Task: estimate the r2SCAN result for Nb6MoW3 (Amm2).
Answer: volumetric mass density 11.76 g/cm³, mean nearest-neighbour (NN) spacing 2.779 angstrom, lattice constant a 4.580 angstrom, unit cell dimension b 4.573 angstrom, lattice constant c 16.25 angstrom and mean separation ⟨d⟩ between molybdenum and its 8 closest neighbors 2.789 angstrom

Q: What does r2SCAN give for AgGaSn2 (P4/mmm)?
A: The electronic DOS in a window of about ±0.2 eV centered on the Fermi energy is 0.361 states/eV per atom.

Q: What does r2SCAN give for AuCa<sub>2</sub>Sb (I4/mmm, #139)?
A: The volumetric mass density is 6.314 g/cm³, the mean nearest-neighbour (NN) spacing is 3.241 angstrom and the mean separation ⟨d⟩ between antimony and its 8 closest neighbors is 3.242 angstrom.

Task: estimate the r2SCAN result for Cu<sub>2</sub>HfMgTe<sub>4</sub> (I-42m, #121) (-3% equibiaxial strain in (001), other strain components zero).
Answer: lowest Γ-point phonon frequency excluding acoustic modes (imaginary reported as negative) 35.69 cm⁻¹

Task: estimate the HSE06 result for MgSc2Pd3 (P4/mmm) (at 2.5 GPa).
Answer: lowest Γ-point phonon frequency excluding acoustic modes (imaginary reported as negative) 85.37 cm⁻¹

Task: estimate the HSE06 result for S<sub>2</sub>Se<sub>2</sub>Sn<sub>5</sub>Te (R3m, #160) (biaxially strained by -2.4% in the (10-10) plane).
Answer: atomic volume 27.6 Å³/atom

Q: What does PBEsol give for Cu<sub>2</sub>Mg<sub>3</sub>NiY<sub>6</sub> (Cmmm, #65) (biaxially strained by +0.5% in the (010) plane) (remark: without LO-TO splitting)?
A: The highest phonon wavenumber at q = 0 (without LO–TO splitting) is 219 cm⁻¹.

Task: estimate the HSE06 result for cadmium tin arsenide (P-4m2, #115) (+2.4% equibiaxial strain in (001), other strain components zero).
Answer: computed bandgap 0.00 eV
As measured, unstrained CdSnAs2 (chalcopyrite, I-42d) has a band gap of 0.26 eV (298 K).